Simulation summary

crystal; space group; method; result; observed
Mn7(HPO4)4(PO4)2; P-1; r²SCAN+U; "ρ_calc 3.51 g cm⁻³; decomposition energy ΔEd (compound minus competing phases) -3 meV per atom"; -
Sc6Ni2Ru; I4/mcm; DFT (r2SCAN); "ρ_calc 4.69 g cm⁻³; decomposition energy ΔEd (compound minus competing phases) 39 meV per atom; cohesive energy of the solid 4.77 eV/atom; total DOS at the Fermi energy 0.89 per eV per atom"; -
Fe5Ir7; Cmmm; DFT (r2SCAN); "ρ_calc 16.78 g cm⁻³; decomposition energy ΔEd (compound minus competing phases) 112 meV per atom; cohesive energy of the solid 6.16 eV/atom; total DOS at the Fermi energy 0.71 per eV per atom"; -
Ag2HgSnSe2S2; C2; r²SCAN+rVV10; "ρ_calc 6.09 g cm⁻³; decomposition energy ΔEd (compound minus competing phases) 28 meV per atom; cohesive energy of the solid 3.02 eV/atom"; -
NaBa4B3N6; Im-3m; DFT (r2SCAN); "ρ_calc 4.62 g cm⁻³; decomposition energy ΔEd (compound minus competing phases) -39 meV per atom; cohesive energy of the solid 5.22 eV/atom"; density = 4.61 g/cm³ (cubic, calculated from X-ray cell)
LiTl2InF6; Fm-3m; DFT (r2SCAN); "ρ_calc 7.24 g cm⁻³; decomposition energy ΔEd (compound minus competing phases) -3 meV per atom; cohesive energy of the solid 3.90 eV/atom"; -
Hf2Zr3In3; P6_3/mcm; DFT (r2SCAN); "ρ_calc 8.90 g cm⁻³; decomposition energy ΔEd (compound minus competing phases) 39 meV per atom; cohesive energy of the solid 4.92 eV/atom; total DOS at the Fermi energy 0.66 per eV per atom"; -
monoclinic NbTe2; -; rev-vdW-DF2; "ρ_calc 7.35 g cm⁻³; decomposition energy ΔEd (compound minus competing phases) -53 meV per atom; total DOS at the Fermi energy 0.40 per eV per atom"; density = 7.6 g/cm³
Sr(SCN)2; C2/c; r²SCAN+rVV10; "ρ_calc 2.60 g cm⁻³; decomposition energy ΔEd (compound minus competing phases) 143 meV per atom; cohesive energy of the solid 5.31 eV/atom"; -
NiAl5; I4/mcm; DFT (r2SCAN); "ρ_calc 3.46 g cm⁻³; decomposition energy ΔEd (compound minus competing phases) 26 meV per atom; cohesive energy of the solid 4.02 eV/atom; total DOS at the Fermi energy 0.23 per eV per atom"; -
BiZnO2Cl; P21/m; DFT (r2SCAN); "ρ_calc 6.09 g cm⁻³; decomposition energy ΔEd (compound minus competing phases) 56 meV per atom; cohesive energy of the solid 3.59 eV/atom"; -
Mn4Fe2Ga3; C2/m; DFT (r2SCAN); "ρ_calc 7.62 g cm⁻³; decomposition energy ΔEd (compound minus competing phases) 41 meV per atom; cohesive energy of the solid 3.56 eV/atom; total DOS at the Fermi energy 0.46 per eV per atom"; -
InGeSe; R-3m; vdW-DF-cx; "ρ_calc 5.41 g cm⁻³; decomposition energy ΔEd (compound minus competing phases) 9 meV per atom"; -
Y2MoO6; I-42m; DFT (r2SCAN); "ρ_calc 4.80 g cm⁻³; decomposition energy ΔEd (compound minus competing phases) 75 meV per atom; cohesive energy of the solid 6.57 eV/atom"; -
CaNiAs2; P2_1/m; DFT (r2SCAN); "ρ_calc 5.33 g cm⁻³; decomposition energy ΔEd (compound minus competing phases) 28 meV per atom; total DOS at the Fermi energy 0.52 per eV per atom"; -
Ti4CN2; Cmcm; DFT (r2SCAN); "ρ_calc 5.19 g cm⁻³; decomposition energy ΔEd (compound minus competing phases) 94 meV per atom; cohesive energy of the solid 6.56 eV/atom; total DOS at the Fermi energy 0.27 per eV per atom"; -